At the DFT (r2SCAN) level, orthorhombic Ni₂Pr₂Li (No. 71) shows a bulk modulus of 51 GPa. According to DFT (PBEsol), a (111) slab of tetragonal VZrSi (No. 129) has a WF of 4.34 eV. At the DFT (r2SCAN) level, a (110) slab of C15 Zn₂Zr (No. 227) shows a WF of 4.21 eV. According to r²SCAN+rVV10, the (012) surface of CuGaO2 (Pna21) (remark: may be polar) has a surface energy γ of 1.23 J/m². According to DFT (PBEsol), cubic InHfPt₂ (No. 225) has a mean atomic volume of 17.5 A^3/atom. At the PET-MAD corrected by r²SCAN, by classical dynamics level, rhombohedral Ti₂AgLaO₆ (No. 155) (element: O, temperature: 1200, vacancies: 2) shows a log10 of the O tracer diffusion coefficient (or its upper bound) at 1200 K with 2% O vacancies, from MD with a DFT-corrected potential of -6.28 cm²/s, a log σ_ion (or upper bound) for O at T = 1200 K and 2% O-site vacancy concentration of -0.72 log₁₀ of S/cm and an activation energy for O diffusion with 2% O vacancies from MD with a DFT-corrected potential of 0.47 eV. At the DFT (r2SCAN) level, monoclinic CdCaTeO₅ (No. 5) shows a net magnetization of 0.00 μ_B/atom. According to DFT (r2SCAN), a (110) slab of monoclinic ScLuSr₃O₆ (No. 5) has a surface energy γ of 0.65 J/m². At the r²SCAN+rVV10 level, CsMgSiTe3 (P-31m) shows a formation energy per atom of -0.80 eV atom⁻¹. According to DFT (r2SCAN), a (001) slab of tetragonal lead monoxide (No. 129) has an E_vac − E_VBM (semilocal DFT) of 4.26 eV and a depth of the conduction band minimum below the vacuum level in semilocal DFT of 2.42 eV. At the r²SCAN+rVV10 level, AgAl3Sb2Te2 (P-4m2) shows a formation energy per atom of -0.30 eV atom⁻¹. At the DFT (r2SCAN) level, Hf15Ti7RuWO48 (Cmm2) shows a bulk modulus of 223 GPa. According to DFT (r2SCAN), cubic GaNiSb (No. 216) has a shear modulus μ of 35 GPa and an E-modulus of 94 GPa. According to DFT (r2SCAN), a (150) slab of orthorhombic Ta₃SiC (No. 63) has a WF of 4.14 eV. At the hybrid DFT (HSE06) level, orthorhombic SmSrSbS₄ (No. 62) (remark: 4f levels left out) shows a theoretical E_g (direct) of 2.12 eV and a theoretical band-gap energy (incl. SOC) of 1.97 eV. At the DFT (r2SCAN) level, tetragonal Cu₆Hf₁₆Y₂La₂Ca₈BaTe₁₂Se (No. 123) shows a mean atomic volume of 26.1 A^3/atom. According to DFT (r2SCAN), cubic TaGaBa₂O₆ (No. 225) has a formation energy per atom of -3.02 eV atom⁻¹. At the DFT (r2SCAN) level, MgBr2 (P-31m) shows a net magnetization of 0.00 μ_B/atom. At the DFT (r2SCAN) level, the (2-10) surface of Na23AgSi12O36 (P1) shows a surface energy γ of 0.48 J/m². At the DFT (r2SCAN) level, a (110) slab of orthorhombic Al₂Sr₂S₅ (No. 63) shows a surface energy γ of 0.28 J/m². At the DFT (r2SCAN) level, hexagonal Ti₃SiB₄ (No. 187) shows a shear modulus μ of 190 GPa and an E-modulus of 439 GPa. At the DFT (r2SCAN) level, Lu3ThV4O12 (Pm) shows a mean atomic volume of 11.3 A^3/atom. At the DFT (r2SCAN) level, Ba2CdHfO5 (Pnma) shows a net magnetization of 0.00 μ_B/atom. At the r²SCAN+rVV10 level, hexagonal lutetium oxyselenide (No. 194) shows a mean atomic volume of 16.0 A^3/atom.